Simulation summary

GFN1-xTB (tight binding) run on brookite titanium dioxide, -1.5% (001) biaxial strain finished: energy relative to the unstrained cell = 3.795 meV/atom, mean in-plane stress, positive in tension = -4.257 GPa